- Rh(acac)(CO)2 adsorbed on Rh(111) precovered with 3.8 CO per nm², 1.57 nm² cell, acac: acetylacetonate: RPBE//rev-vdW-DF2 (remark: the same calculation in rev-vdW-DF2 missed its lab check on clean surfaces) adsorption energy (negative values indicate binding) -0.56 eV, adsorption energy difference from the bare surface (positive if weaker) 0.12 eV
- O2 Zr1 (Pca2_1, #29), polar orthorhombic, axes b < c < a, shear on the (110) plane along [001], other stress components relaxed: RPBE true (Cauchy) shear stress when sheared by 1.4% 0.83 GPa, true (Cauchy) shear stress when sheared by 2.4% 1.38 GPa, true (Cauchy) shear stress when sheared by 3% 1.60 GPa, true (Cauchy) shear stress when sheared by 3.5% 1.69 GPa
- rutile GeO2, As-for-Ge substitution complexed with a Sb-for-Ge substitution, charge 0, atom: As with 6 O at 1.91 to 2.14 Å, part of the defect: r²SCAN ΔSCF (remark: such values missed their lab check) ΔE_B(As 3d) relative to As_Ge (q = +1) -2.56 eV, initial-state component of the As 3d XPS chemical shift, referenced to arsenic substituting for germanium in the +1 charge state -2.83 eV, final-state contribution to the As 3d core-level shift relative to As on the Ge site in charge state +1 0.27 eV
- wurtzite GaN, Ca-for-Ga substitution complexed with a Sc-for-Ga substitution, charge 0, spin 1/2, about C1 symmetry, nucleus: Ca with 4 N at 2.19 to 2.25 Å, part of the defect, 2.25 Å from the atom with the most spin: HSE06 calcium-43 NQCC -3.40 MHz, η 0.49, integrated spin magnetization in the atom's Voronoi volume 0.042 electrons, s-orbital spin population in the atom's PAW sphere 0.004 electrons, PAW-sphere p spin population of the atom 0.012 electrons, atomic d spin population ρ_d (PAW sphere) 0.027 electrons
- an O vacancy holding one H in amorphous SnO2, mean over sites: DD-PBE0 (remark: a learned potential made the glass; not checked against measurements) reaction energy per H atom for vacancy filling by H2 gas (negative if favourable), vacancy charge 0 empty and +1 filled, E_F at the conduction band minimum -0.29 eV, reaction energy per H atom for vacancy filling by H2 gas (negative if favourable), vacancy charge +2 empty and +1 filled, E_F at the conduction band minimum -0.07 eV
- amorphous InZnO_x (In/Zn = 5/1), O atom (neighbours Zn at 1.95 Å (which has 4 O), In at 2.16 Å (5 O), In at 2.17 Å (6 O), In at 2.47 Å (5 O)), defect-free quenched configuration #5, spectral broadening 1 eV, measured ZnO peak used as the energy calibration standard: r²SCAN with half a core hole (remark: not checked against measurements; a learned potential made the glass) cross section at the 1st of 3 maxima in the O K-edge NEXAFS spectrum 1.56 Mb, absolute height of the 2nd of 3 peaks in the oxygen K-edge absorption spectrum 0.83 Mb, σ_peak (O K-edge XAS, peak 3 of 3) 0.51 Mb
- Cu (Fm-3m, #225), sulfur atoms randomly occupying copper lattice sites, 5.8 for every 100 atomic sites of the perfect crystal: PBEsol typical nearest-neighbor distance d(S–S) 3.37 Å, typical nearest-neighbor distance from S to Cu 2.39 Å, typical nearest-neighbor distance d(Cu–Cu) 2.50 Å
- solid Hf(C7H13N2)2(NEt2)2 (C7H13N2 has SMILES CN=C(C)C=C(C)[N-]C), molecular crystal, P21/c symmetry, primitive-cell Z = 4, hypothetical structure with the Zr analogue as template: rev-vdW-DF2 D_calc 1.509 g/cm^3, unique-axis length 14.211 Å
- gas-phase oxygen transfer Ir(Me-amd)(CO) + N2O → IrO(Me-amd)(CO) + N2, Me-amd: N,N'-dimethylacetamidinate: r²SCAN-D4//ωB97X-D3(BJ) (remark: the same calculation in ωB97M-V missed its lab check on activation energies; strong spin-orbit coupling is left out; a far lower saddle may exist) activation enthalpy at 298 K relative to the separated reactants on the singlet surface -34.3 kJ mol⁻¹
- octafluorocyclobutane adsorbed on fluorinated anatase TiO2(101), with 5.2 terminal F and 5.2 bridging F per nm², adsorbed without dissociation, 0.86/nm²: HSE06-D3//r²SCAN+rVV10 (remark: not checked against measurements) E_ads (negative for stable adsorption) -0.29 eV
- MoSi2 (I4/mmm), B on Si's site: RPBE (remark: not checked against measurements) relative formation energy of B (most stable site = 0) under extreme Si-rich conditions, at which a native defect forms at no energy cost 1.21 eV
- decomposition of Ta(CH3)3Cl2* to Ta(CH3)3Cl* + Cl* over silicon-terminated TaSi2(10-12) with preadsorbed tantalum (17.7 atoms/nm²), slab cell with a surface area of 1.53 nm²: rev-vdW-DF2 (remark: this method missed its lab check on clean surfaces' barriers; the layer has a lower arrangement that the search missed; the barrier may be far too high, as the path may not begin at the reactant's lowest pose; the surface itself rearranges) E_a,app (from the gas-phase reactant) -4.89 eV, difference in gas-referenced transition-state energy between the covered and clean surfaces (covered − clean) -3.88 eV